DFT results

1. Ni(dmap)2 adsorbed on Ni/Si-terminated NiSi(111) precovered with 7.8 Ni per nm², 1.54 nm² cell, dmap: 1-dimethylamino-2-propoxide: optB88-vdW//rev-vdW-DF2 (remark: the same calculation in rev-vdW-DF2 missed its lab check on clean surfaces) adsorption energy ΔE_ads (exothermic negative) -3.47 eV
2. CH4 adsorbed on H-terminated Ge(110), with one H on each top Ge atom, coverage 0.74 per nm², intact: HSE06-D3//r²SCAN+rVV10 (remark: not checked against measurements) adsorbate binding energy Eb (more negative = stronger binding) -0.13 eV
3. (CH3)3CNH2 adsorbed on Mo(110) precovered with 1.7 C6H6 per nm², 1.75 nm² cell: optB88-vdW//rev-vdW-DF2 (remark: the same calculation in rev-vdW-DF2 missed its lab check on clean surfaces) adsorption energy ΔE_ads (exothermic negative) -1.27 eV
4. SiMe3Cl adsorbed on hydroxylated MgO(111), with 13.1 bridging OH per nm², coverage 1.09 per nm², intact: ωB97M-V//r²SCAN+rVV10 (remark: not checked against measurements) adsorbate binding energy Eb (more negative = stronger binding) -0.50 eV